First-principles data

r2SCAN+rVV10 gives an unsupported (101) thin film of polar orthorhombic HfO₂ (space group Pmn21) with a thickness of 8 metal-atom layers (indices referred to a 3.4 × 5.1 × 3.8 Å cell, clean surfaces, faces labeled by the as-cut polarization) (remark: not checked against measurements; the film left that phase as it relaxed, and what it became depends on the search) an excess stress per face along the cell's 5.09 Å edge (positive if tensile) of 2.47 N/m, an excess stress per face perpendicular to the cell's 5.09 Å edge (positive if tensile) of 3.19 N/m and a magnitude of the shear excess stress per face along the cell's 5.09 Å edge of 0.96 N/m.